Computed values

Calculations on Sc3ZrSn2C2 (P3m1) with DFT (r2SCAN) yield a per-atom electron population of the occupied Sc(3d) states of 1.7, a per-atom electron population of the occupied Zr(4d) states of 2.9, a per-atom electron population of the occupied Sn(5s) states of 1.5, an occupied Sn 5s band center relative to the Fermi level of -7.20 eV, a per-atom electron population of the occupied Sn(5p) states of 2.9 and an occupied Sn 5p band center relative to the Fermi level of -2.50 eV.
Calculations on Cs2CoSe2 (Ibam) with r2SCAN+rVV10 yield a per-atom electron population of the occupied Cs(5p) states of 6.0, a DOS-weighted average of E − E_VBM over occupied Cs 5p states of -8.94 eV, a per-atom electron population of the occupied Co(3d) states of 7.5, a DOS-weighted average of E − E_VBM over occupied Co 3d states of -2.16 eV, a per-atom electron population of the occupied Se(4p) states of 5.2 and a DOS-weighted average of E − E_VBM over occupied Se 4p states of -2.00 eV.
With DFT (r2SCAN), we obtain for Mg2Pt (Pnma) a per-atom electron population of the occupied Pt(5d) states of 9.6 and an occupied Pt 5d band center relative to the Fermi level of -3.28 eV.
With DFT (r2SCAN), we obtain for ordered Zr0.75Ti0.25Al2 (R3m) a per-atom electron population of the occupied Zr(4d) states of 3.2, an occupied Zr 4d band center relative to the Fermi level of -1.80 eV, a per-atom electron population of the occupied Ti(3d) states of 2.9, an occupied Ti 3d band center relative to the Fermi level of -1.25 eV, a per-atom electron population of the occupied Al(3p) states of 2.3 and an occupied Al 3p band center relative to the Fermi level of -3.83 eV.